Computed values

compound; space group; system; functional; remark; result
PdTeSe; C2/m, no. 12; -0.75% axial strain in the [010] direction; PET-OMat-S (machine-learned potential); -; "strain energy 0.345 meV atom⁻¹; σ (uniaxial, tension positive) -0.619 GPa"
BiF3; Pnma, no. 62; under biaxial strain of -4.5% in the (001) plane; DFT (PBE); -; "strain energy 23.82 meV atom⁻¹; average in-plane stress (tensile positive) -5.343 GPa"
AlGa2PAs2; I-4m2, no. 119; -0.75% axial strain in the [100] direction; PET-OMAD-S+D3(BJ) (machine-learned potential); -; "strain energy 0.386 meV atom⁻¹; σ (uniaxial, tension positive) -0.787 GPa"
ReNbS4; -; ultrathin sheet, biaxially strained in plane by +2.4%; CHGNet 0.3.0+D3(BJ) (machine-learned potential); -; "strain energy 10.22 meV atom⁻¹; average in-plane stress (tensile positive) 2.155 N/m"
HfGe2Si3N8; Pm, no. 6; under biaxial strain of +0.8% in the (100) plane; MACE-MPA-0 (machine-learned potential); -; "strain energy 1.344 meV atom⁻¹; average in-plane stress (tensile positive) 2.156 GPa"
Al2AsSb; R3m, no. 160; under biaxial strain of +0.75% in the (0001) plane; PBE+D3; -; "strain energy 1.203 meV atom⁻¹; average in-plane stress (tensile positive) 0.958 GPa"
α-quartz SiO2; P3221; -1% biaxial strain in the (0001) plane; DFT (PBE); -; "strain energy 0.720 meV atom⁻¹; average in-plane stress (tensile positive) -0.899 GPa"
TiHfPbCaO6; I-4, no. 82; +2% (110) biaxial strain, out-of-plane dimension fixed; PET-MAD-S 1.6+D3(BJ) (machine-learned potential); -; "strain energy 10.86 meV atom⁻¹; average in-plane stress (tensile positive) 6.254 GPa"
TiO2-II; Pbcn, no. 60; +1% (010) biaxial strain, out-of-plane dimension fixed; PET-MAD-S 1.6+D3(BJ) (machine-learned potential); -; "strain energy 3.238 meV atom⁻¹; average in-plane stress (tensile positive) 5.023 GPa"
ZnPt3O6; Cmmm, no. 65; +0.5% axial strain in the [100] direction; DFT (PBEsol); -; "strain energy 0.210 meV atom⁻¹; σ (uniaxial, tension positive) 1.378 GPa"
Nb3TiC2N2; P3m1, no. 156; under biaxial strain of -0.5% in the (0001) plane; PET-OMat-S (machine-learned potential); -; "strain energy 1.014 meV atom⁻¹; average in-plane stress (tensile positive) -2.871 GPa"
Ni6FeMn; P4/mmm, no. 123; +1.6% (001) biaxial strain, out-of-plane dimension fixed; MEAM (force field); -; "strain energy 6.858 meV atom⁻¹; average in-plane stress (tensile positive) 5.856 GPa"
MoHfP2; Imm2, no. 44; -3.6% axial strain in the [100] direction; revTPSS; doubtful: it includes the strain energy of another functional's geometry; strain energy 10.77 meV atom⁻¹
hexagonal-diamond Ge; P6_3/mmc, no. 194; uniaxial strain ∥ [11-20]: +1%, transverse dimensions constant; DFT (PBEsol); -; "strain energy 0.952 meV atom⁻¹; σ (uniaxial, tension positive) 1.279 GPa"
GaMg14Ba; Amm2, no. 38; under biaxial strain of -0.5% in the (010) plane; PET-OMat-S (machine-learned potential); -; "strain energy 0.225 meV atom⁻¹; average in-plane stress (tensile positive) -0.289 GPa"
ZnCa2O3; Immm, no. 71; under biaxial strain of +2.4% in the (001) plane; DFT (PBE); -; "strain energy 10.27 meV atom⁻¹; average in-plane stress (tensile positive) 5.404 GPa"
AlBiO3; R3m, no. 160; +1.5% axial strain in the [11-20] direction; PET-OMat-S (machine-learned potential); -; "strain energy -0.114 meV atom⁻¹; σ (uniaxial, tension positive) 0.557 GPa"
MgFBr; P63/mmc; +2.4% uniaxial strain along [1-100], other dimensions held; CHGNet 0.3.0 (machine-learned potential); -; "strain energy 2.011 meV atom⁻¹; σ (uniaxial, tension positive) 1.086 GPa"
Au4O3S3; C2, no. 5; +3% (001) biaxial strain, out-of-plane dimension fixed; DFT-LDA; -; "strain energy 14.02 meV atom⁻¹; average in-plane stress (tensile positive) 4.580 GPa"
Mo2SrBaO6; P4/mmm, no. 123; -3.6% (001) biaxial strain, out-of-plane dimension fixed; PET-OMat-S (machine-learned potential); -; "strain energy 41.74 meV atom⁻¹; average in-plane stress (tensile positive) -14.86 GPa"
Au2AsPO8; C2, no. 5; +1.5% (001) biaxial strain, out-of-plane dimension fixed; DFT (PBE); -; "strain energy 0.977 meV atom⁻¹; average in-plane stress (tensile positive) 1.033 GPa"
GeSi3O8; Cmmm, no. 65; under biaxial strain of +3% in the (010) plane; rigid-ion Morse (force field); -; "strain energy 30.24 meV atom⁻¹; average in-plane stress (tensile positive) 17.76 GPa"
SnSi3Ge4; Amm2, no. 38; under biaxial strain of +1.2% in the (010) plane; DFT (PBE); -; "strain energy 3.035 meV atom⁻¹; average in-plane stress (tensile positive) 1.705 GPa"
Si3Ge2C3; Cmm2; +1.5% biaxial strain in the (001) plane, other dimensions held; PET-MAD-S 1.6 (machine-learned potential); -; "strain energy 6.465 meV atom⁻¹; average in-plane stress (tensile positive) 4.973 GPa"
Zn4CdMgS6; R3m, no. 160; +1% (11-20) biaxial strain, out-of-plane dimension fixed; MACE-MPA-0 (machine-learned potential); -; "strain energy 1.949 meV atom⁻¹; average in-plane stress (tensile positive) 1.410 GPa"
Cu3TeS3Cl; R3m, no. 160; under biaxial strain of +0.8% in the (0001) plane; DFT (PBE); -; "strain energy 0.676 meV atom⁻¹; average in-plane stress (tensile positive) 0.766 GPa"
GeSi3; P3m1; +1% biaxial strain in the (10-10) plane; DFT-LDA; -; "strain energy 2.656 meV atom⁻¹; average in-plane stress (tensile positive) 2.086 GPa"
cubic BP; -; -0.5% axial strain in the [111] direction; PBE+D3(BJ); -; "strain energy 0.402 meV atom⁻¹; σ (uniaxial, tension positive) -2.143 GPa"
MoWSTe3; Imm2, no. 44; under biaxial strain of -1% in the (010) plane; rev-vdW-DF2; -; "strain energy 2.787 meV atom⁻¹; average in-plane stress (tensile positive) -1.751 GPa"
AlScGaInO6; Cm, no. 8; under biaxial strain of -1.2% in the (001) plane; BLYP; -; "strain energy 3.173 meV atom⁻¹; average in-plane stress (tensile positive) -3.422 GPa"
AlGaNAs; P3m1, no. 156; under biaxial strain of -1% in the (0001) plane; SevenNet-0 (machine-learned potential); -; "strain energy 1.310 meV atom⁻¹; average in-plane stress (tensile positive) -1.194 GPa"
In4SbP3; P-43m, no. 215; under biaxial strain of +3% in the (001) plane; GFN1-xTB (tight binding); -; "strain energy 8.969 meV atom⁻¹; average in-plane stress (tensile positive) 1.688 GPa"